Compound, Space group, Theory, Result
CaIr2Zn3, No. 191, r2SCAN, "color coordinate L* 80; CIELAB a* (+ red, − green) 3; CIE 1976 b* coordinate 13; CIE 1976 a,b chroma 13"
BaGa2Sn, Pnma, r2SCAN, plasma energy ħω_p 2.25 eV; root-mean-square Fermi velocity 4.31 ×10⁵ m/s; resistivity–mean free path product (ρλ) 47.3 ×10⁻¹⁶ Ω m²; smallest intraband plasma frequency 1.61 eV; maximum Drude plasma frequency 3.13 eV; resistivity scaling figure of merit ρλ for the best axis 28.2 ×10⁻¹⁶ Ω m²
BaAg3Si, No. 107, r2SCAN, "color coordinate L* 79; CIELAB a* (+ red, − green) 0.00; CIE 1976 b* coordinate -3; CIE 1976 a,b chroma 3"
Nb6RhPt5, No. 71, r2SCAN, elastic tensor component C11 332 GPa; elastic tensor component C12 166 GPa; elastic tensor component C13 231 GPa; elastic tensor component C22 438 GPa; elastic tensor component C23 166 GPa; elastic tensor component C33 332 GPa
ScRhIn2, No. 63, r2SCAN, Sc 3d electron count per atom (filled states) 1.7; E_F-referenced center of mass of the occupied Sc 3d partial DOS -2.07 eV; Rh 4d electron count per atom (filled states) 8.5; E_F-referenced center of mass of the occupied Rh 4d partial DOS -2.49 eV; In 5s electron count per atom (filled states) 1.1; E_F-referenced center of mass of the occupied In 5s partial DOS -6.07 eV
Ba3InGe, C2/m, r2SCAN, shortest Ge–Ge bond length 2.57 Å; shortest Ba–Ge bond length 3.27 Å; shortest Ba–In bond length 3.37 Å
MnInGaO4, No. 74, HSE06, calculated band-gap energy 1.44 eV
NaPuSnBr6, No. 163, r2SCAN+rVV10 shifted to the HSE06 gap, n_o(589 nm) 2.00; refractive index n_c at 589 nm 1.98
C12H8Cl2N2, No. 14, r2SCAN+rVV10, E_f 0.04 eV/atom
Ca5SnTe6, C2/m, r2SCAN+rVV10, mean Bader atomic volume of calcium 14.8 Å^3; mean Bader atomic volume of tin 25.2 Å^3; mean Bader atomic volume of tellurium 47.7 Å^3
SrTeS3, No. 11, HSE06, calculated band-gap energy 0.97 eV
Eu2Te4O11, C2/c, r2SCAN, G-modulus 35.7 GPa; elastic modulus 87.5 GPa; Poisson's ratio ν 0.22; mass density 6.41 g/cc; inverse volume compressibility 49.1 GPa; universal anisotropic index 0.94
Ca9Sn3N2, No. 164, r2SCAN, E_f -0.92 eV/atom
YMgZr2N, No. 123, r2SCAN, shortest Zr–N bond length 2.27 Å; shortest Y–N bond length 2.41 Å; shortest Y–Mg bond length 3.21 Å
Ba3Al2Bi4, No. 15, r2SCAN+rVV10, G-modulus 11.4 GPa; elastic modulus 30.4 GPa; Poisson's ratio ν 0.33; mass density 6.36 g/cc; inverse volume compressibility 29.8 GPa; universal anisotropic index 3.6
Mg8Ni2Ir, No. 12, r2SCAN, g(E_F) 0.38 per eV per atom
HoCrTeO6, P-31c, r2SCAN+U, V_zz at the O nucleus 9.74 ×10²¹ V/m²; electric field gradient asymmetry η at the oxygen nucleus 0.73; O quadrupolar coupling constant C_Q (absolute value) 6.03 MHz; O NQR frequency ν_NQR (highest line) 1.67 MHz
Mg7Ir2Au2, No. 2, r2SCAN, iridium 5d density of states at the Fermi energy per eV per iridium atom 0.58; gold 5d density of states at the Fermi energy per eV per gold atom 0.042
AgCu2TeSe, No. 11, r2SCAN, position of the reflectivity dip 660 nm; reflectivity at the bottom of the spectral dip 11 %
DyB2C2, No. 127, r2SCAN, V_zz at the B nucleus 1.46 ×10²¹ V/m²; electric field gradient asymmetry η at the boron nucleus 0.24; B quadrupolar coupling constant C_Q (absolute value) 1.43 MHz; B NQR frequency ν_NQR (highest line) 0.721 MHz; V_zz at the C nucleus 1.85 ×10²¹ V/m²; electric field gradient asymmetry η at the carbon nucleus 0.18
Li3TbSc2Se6, No. 12, r2SCAN, electron effective mass m* 0.58 mₑ
ordered MgRuSn0.5Ge0.5, No. 99, HSE06, calculated band-gap energy 0.00 eV
NH4Zn(NH3)PO4, No. 14, r2SCAN+rVV10 shifted to the HSE06 gap, n(589 nm) nearly ⊥ ab 1.59; refractive index for 589 nm light polarised parallel to the b-axis 1.59; refractive index for 589 nm light polarised at an angle of 4° to the a-axis 1.60
K2AgRhF6, No. 225, r2SCAN, F 2p electron count per atom (filled states) 5.7; occupied F 2p band center relative to the valence band maximum -4.38 eV
Cu2FeGeS4, No. 31, r2SCAN, shortest Ge–S bond length 2.25 Å; shortest Cu–S bond length 2.28 Å; shortest Fe–S bond length 2.30 Å
InCr2S4, No. 227, r2SCAN, g(E_F) 0.31 per eV per atom
Pd4Pt3Ag2, No. 12, r2SCAN, shortest Ag–Ag bond length 2.75 Å; shortest Pd–Pd bond length 2.75 Å; shortest Pt–Pt bond length 2.75 Å
orthorhombic lithium orthothiostannate, -, r2SCAN, ⟨q_Bader⟩(Li) 0.89 e; ⟨q_Bader⟩(Sn) 1.60 e; ⟨q_Bader⟩(S) -1.29 e
CsZnAlAs2, No. 67, HSE06, calculated band-gap energy 1.51 eV
MnNi5Pt6, No. 65, r2SCAN, net magnetization 0.89 μB per atom
Au2ZnGa2, No. 164, r2SCAN, mass density 11.2 g/cc
C11H14O3S2, No. 4, HSE06, calculated smallest direct gap 4.32 eV; calculated electronic band gap E_g with SOC included 4.24 eV